{"formula": "MgPt3Zn2", "sg": "P4/mmm", "xc": "DFT-r2SCAN", "electric field gradient (EFG) V_zz at magnesium nuclei [×10²¹ V/m²]": -0.77, "(V_xx − V_yy)/V_zz at the Mg site": 0.00, "unsigned quadrupole coupling constant (QCC) of Mg [MHz]": 3.71, "highest zero-field quadrupole resonance frequency of the Mg nuclei [MHz]": 1.11, "electric field gradient (EFG) V_zz at zinc nuclei [×10²¹ V/m²]": -1.99, "(V_xx − V_yy)/V_zz at the Zn site": 0.00}
{"formula": "monoclinic Ra2AlCmO5", "sg": "P2_1/m, no. 11", "xc": "DFT-r2SCAN", "electric field gradient (EFG) V_zz at aluminum nuclei [×10²¹ V/m²]": -1.11, "(V_xx − V_yy)/V_zz at the Al site": 0.44, "unsigned quadrupole coupling constant (QCC) of Al [MHz]": 3.95, "highest zero-field quadrupole resonance frequency of the Al nuclei [MHz]": 1.14}
{"formula": "BaMg3Ag", "sg": "P63/mmc", "xc": "DFT-r2SCAN", "reflectivity at 450 nm [%]": 57, "reflectivity at 550 nm [%]": 59, "reflectivity at 633 nm [%]": 60, "reflectivity at 650 nm [%]": 60}
{"formula": "orthorhombic CuGeO3", "sg": "Pmma", "xc": "r2SCAN+rVV10", "unsigned quadrupole coupling constant (QCC) of Ge [MHz]": 17.4, "highest zero-field quadrupole resonance frequency of the Ge nuclei [MHz]": 2.89}
{"formula": "tetragonal Pd14SnSb", "sg": "P4/mmm, no. 123", "xc": "DFT-r2SCAN", "n(Sb 5s) per atom summed over filled states": 1.5, "Sb 5s-band center vs. E_F (occupied states) [eV]": -10.32, "n(Sb 5p) per atom summed over filled states": 3.0, "Sb 5p-band center vs. E_F (occupied states) [eV]": -4.94}
{"formula": "monoclinic Cs2Y2PaSe6", "sg": "C2/m, no. 12", "xc": "r2SCAN+rVV10", "electron DOS mass m_de [mₑ]": 1.9, "effective density of states for electrons at T = 300 K [per cm³]": 6.8e+19, "splitting between the lowest CB and the next like-spin CB [eV]": 0.00, "absolute energy difference between the majority- and minority-spin conduction band edges [eV]": 0.10, "density of states effective mass of holes [mₑ]": 14, "effective density of states in the valence band at 300 K [per cm³]": 1.3e+21}
{"formula": "orthorhombic CaLaMg10", "sg": "Pmmm, no. 47", "xc": "DFT-r2SCAN", "elastic constant C11 [GPa]": 82.0, "elastic constant C12 [GPa]": 17.2, "elastic constant C13 [GPa]": 14.7, "elastic constant C22 [GPa]": 66.3, "elastic constant C23 [GPa]": 21.1, "elastic constant C33 [GPa]": 69.0}
{"formula": "orthorhombic TaH", "sg": "Cccm, no. 66", "xc": "DFT-r2SCAN", "DOS at the Fermi level [per eV per atom]": 0.21}